First-principles data

In8PAs3Sb4 (R3m); HSE06; computed energy gap 0.00 eV
CaPd2PAs (I4mm); HSE06 (remark: doubtful: it includes the strain energy of another functional's geometry); ΔH_f -0.92 eV per atom
CoPtSi₄ (P4/mmm), at 12 GPa; PBEsol; computed energy gap 0.00 eV
YScO₄ (Cm), +2% (010) biaxial strain; PBEsol (remark: without LO-TO splitting); highest optical phonon frequency at Γ 901 cm^-1
GeBiTe₃ (R3̄); r²SCAN+D3(BJ); ΔH_f -0.19 eV per atom
WNi₂ (Immm), -2% (001) biaxial strain; optB88-vdW; DOS within ~0.2 eV of E_F 0.580 states/eV per atom; mean Fermi velocity ⟨v_F⟩ 4.214 10⁵ m/s
Sc₄Cu₃ (R3̄m), cell parameters taken from Sc₄Ir₃; r²SCAN+SOC; DOS within ~0.2 eV of E_F 0.810 states/eV per atom
RbLi₅Bi₂ (P3m1); r²SCAN+D3(BJ); V/N 26.7 A^3/atom